First-principles data

Task: estimate the r²SCAN+rVV10 result for Be3Sb2P4 in P21.
Answer: volume 19.2 Å³/atom

Q: What does r²SCAN+rVV10 give for CoFeSe3 in C2/m?
A: The volume is 17.6 Å³/atom.

Q: What does HSE give for LiGe2P3 in Cmc21?
A: The volume is 20.4 Å³/atom.

Q: What does r²SCAN give for BaLaSbO5 in P21?
A: The volume is 15.2 Å³/atom.

Task: estimate the r²SCAN result for Ru3B4 in Immm.
Answer: volume 9.2 Å³/atom

Task: estimate the r²SCAN+rVV10 result for PtIn2Se5 in I41.
Answer: volume 25.6 Å³/atom

Q: What does r²SCAN give for FePtGa in P63/mmc?
A: The volume is 14.3 Å³/atom.

Task: estimate the r²SCAN result for La4Co3RhGe4 in P-42m.
Answer: volume 21.3 Å³/atom

Task: estimate the r²SCAN+U result for TiGeO2 in Pmma.
Answer: volume 14.1 Å³/atom

Q: What does r²SCAN give for MnRhSi in P-62m?
A: The volume is 13.8 Å³/atom.

Task: estimate the r²SCAN+U+rVV10 result for Fe2O(SO4)2·8H2O in P-1.
Answer: volume 10.2 Å³/atom

Task: estimate the r²SCAN+rVV10 result for SnRuTeO7 in C2.
Answer: volume 11.3 Å³/atom

Q: What does r²SCAN give for Sr2MoO5 in P21/c?
A: The volume is 17.0 Å³/atom.

Task: estimate the r²SCAN+rVV10 result for CoGaTaS5 in P-3m1.
Answer: volume 18.1 Å³/atom

Q: What does r²SCAN give for Ag2AlBO4 in Pca21?
A: The volume is 10.9 Å³/atom.

Task: estimate the r²SCAN result for Y2TaO5 in Cm.
Answer: volume 13.7 Å³/atom